Computed values

[r²SCAN] monoclinic (P21/c) Hf0.5Zr0.5O2 with Ca on 3.12% of the cation sites and compensating vacancies on 1.56% of the O sites, clamped to the polar phase's (111) plane at +2% biaxial strain, in its own lowest orientation, one quasi-random Zr16Hf15CaO63 cell (remark: not checked against measurements): shortest cell edge in the pseudocubic setting = 4.977 angstrom, pseudocubic lattice parameter bpc, with apc ≤ bpc ≤ cpc = 5.145 angstrom, maximum pseudocubic lattice parameter = 5.337 angstrom
[DFT-LDA] B-doped layered hexagonal Al0.67Sc0.33N (16.7% of cation sites, layers held flat), -2% biaxial strain relative to the wurtzite phase's (0001) plane, one Al24Sc16B8N48 SQS cell (remark: the same calculation in HSE06 missed its lab check): theoretical bandgap (counting any defect levels) = 1.75 eV
[TASK on r²SCAN+rVV10 geometries] ferroelectric Pca2_1 Hf0.5Zr0.5O2(111) film sandwiched between Ru(0001) electrodes under short-circuit conditions, 6 cation planes thick, ordered alloy, hcp Ru strained to fit the film, abrupt single-domain model, polarization counted from cubic fluorite, with 1 O added for each outermost cation at its top interface, polarized away from the top interface (remark: the same calculation in HSE06 missed its lab check): EC − EF at the interface that the polarisation points away from = 3.16 eV, electron barrier height for polarization directed toward the interface = 2.43 eV, p-type SBH (polarization away from the interface) = 2.10 eV, Φp (P pointing toward the interface) = 2.83 eV
[rev-vdW-DF2] reaction Ru(dmbd)(CO)3* → Ru(CH3C(CH2)C(CH2)CH2)(CO)3* + H* on Al-terminated RuAl(100) precovered with 14.9 Al per nm², 1.61 nm² cell, dmbd: 2,3-dimethylbutadiene (remark: the layer is metastable; DFT didn't follow the whole path): dTS(C-H), breaking bond = 1.69 angstrom, ν_imag of the transition state (magnitude, slab frozen) = 729 cm-1, q_Bader(ads) at the TS = -7.35 e
[r²SCAN-D4//ωB97X-D3(BJ)] gas-phase dissociative ionization e⁻ + AlF3(PMe3) → AlF2(PMe3) + F⁺ + 2 e⁻ (remark: not checked against measurements): reaction threshold energy from thermochemistry at 0 K = 24.46 eV
[RPBE ΔSCF on r²SCAN+rVV10 geometries] bare TiN(100), N atom (in N2; bonded to N) of reacted N2O (split into N2 (on Ti) and O (on Ti)), coverage 0.86 per nm² (remark: its lab check passed, but had no case like this; other products may be lower): N 1s core-level binding energy (CLBE, Fermi-level reference, aligned to one measured peak) = 399.60 eV, XPS chemical shift of N 1s from the substrate component = 2.38 eV
[rev-vdW-DF2] adlayer of atomic Mo on Mo/N-terminated β-Mo2N(001), slab cell with a surface area of 1.08 nm² (remark: not checked against measurements; the surface itself rearranges; lies above a mixture of thinner and denser layers in rev-vdW-DF2): average formation energy per adsorbate with respect to solid Mo, 7.4 adsorbates/nm² = 1.01 eV
[RPBE on r²SCAN geometries] Si on Ti's site in amorphous TiN, mean over sites (remark: not checked against measurements; a learned potential made the glass): substitutional energy with respect to bulk silicon and bulk titanium = 2.48 eV